First-principles data

crystal  space group  theory  remark  formation enthalpy [eV/atom]
Au1 Ca3 Ru2  P4/mmm  vdW-DF  doubtful: it includes the strain energy of another functional's geometry  -0.08
K3NaSe4O10  Pm  DFT-PBEsol  -  -1.20
Ir4Sb4TeSe3  R3  PET-OMAD-S (machine-learned potential)  -  -0.44
Ga1 Hf2 Si3  R3̄m  DFT-r2SCAN  -  -0.14
Mg2Zn3Se3TeS  Cm  DFT-r2SCAN  -  -1.02
Gd3 O1 Ti1  P4̄m2  MACE-MPA-0 (machine-learned potential)  -  -1.06
Cd2 Mg1 S4 Zn1  Pm  SevenNet-0 (machine-learned potential)  -  -0.86
RuRh  I41/amd  DFT (LDA)  doubtful: it includes the strain energy of another functional's geometry  0.07
Al1 In4 N2 P3  Cm  PET-MAD-S 1.6 (machine-learned potential)  -  -0.31
Ti2N2O  C2/m  DFT-PBEsol  doubtful: two programs disagree under PBEsol  -1.99
At3 Lu1  Cmcm  rev-vdW-DF2  doubtful: it includes the strain energy of another functional's geometry  -1.24
Y3Pt2CuAl3  P-62m  MACE-MPA-0 (machine-learned potential)  -  -0.91
Cd1 K2 O2  I4/mmm  MACE-MPA-0 (machine-learned potential)  -  -1.20
Cu1 Ni2 Pt2 Ru3  Fmmm  DFT-PBEsol  -  0.13
NbTe2  P63/mmc  SevenNet-0 (machine-learned potential)  doubtful: it includes the strain energy of another functional's geometry  -0.48
Al2 Pd1 Zr2  P4/mbm  DFT-r2SCAN  -  -0.68